Crystal; Space group; Method; Atomic volume [Å3/atom]
Gd₂MnAlO₆; #148; DFT-PBE; 11.1
KLaZr₂O₆; #38; DFT-PBE; 14.5